Q: What does r²SCAN give for TaIr2 [I41/amd] (along: 0 0 1)?
A: The ideal strength under tension parallel to c is 33.5 GPa and the elongation at peak tensile stress is 12 %.